Calculated properties

r2SCAN+rVV10 predicts that Nd2CuSbSe5 (#62) has a frequency of the lowest-lying optical mode of 30 1/cm and a highest zone-centre vibrational frequency including the LO shift of 247 1/cm.

r2SCAN+rVV10 predicts that Ca3SnTe4 (Pm-3m) has a frequency of the lowest-lying optical mode of 5 1/cm and a highest zone-centre vibrational frequency including the LO shift of 194 1/cm.

r2SCAN+U gives ordered Na4.5Li1.5Fe3P4O16 (#146) a frequency of the lowest-lying optical mode of 58 1/cm.

r2SCAN+rVV10 gives La6O6(O2)5 (#12) a frequency of the lowest-lying optical mode of 45 1/cm.

r2SCAN+U gives Na3CaFe2(PO4)3 (R-3c) a frequency of the lowest-lying optical mode of 80 1/cm.

r2SCAN+D4 predicts that TiO(SeO3) (#15) has a frequency of the lowest-lying optical mode of 71 1/cm, a highest zone-centre vibrational frequency including the LO shift of 933 1/cm, a total bandwidth of hyperbolic dispersion of 580 1/cm and a lowest polar phonon frequency of 87 1/cm.

r2SCAN+U predicts that NpWO6 (#87) has a frequency of the lowest-lying optical mode of -44 1/cm.

r2SCAN+U predicts that Ca4CrV3O12 (#2) has a frequency of the lowest-lying optical mode of 120 1/cm.